[r2SCAN] Na₃LuCl₆ (R3, rhombohedral) (remark: doubtful): electron effective mass = 2.15 m0
[r2SCAN] B₈P₆SbAs (Amm2, orthorhombic), -1.2% uniaxial deformation along [001]: mean atomic volume = 12 Å³/atom